Calculations on an O atom (bonded to 3 In and 1 Ga; 3.97 Å from the defect) at interstitial H (charge +1; as a hydroxyl; nearest metals In at 2.7 Å, In at 2.7 Å, In at 2.8 Å, In at 2.9 Å and In at 3.0 Å) in amorphous indium gallium oxide with an atomic In:Ga ratio of 3:1 with DFT-r2SCAN (remark: such values missed their lab check; a learned potential made the glass; includes a lasting rearrangement of the glass; the sign means little, as η is near 1) yield a C_Q(¹⁷O) of 2.08 MHz and a quadrupolar asymmetry of 0.98.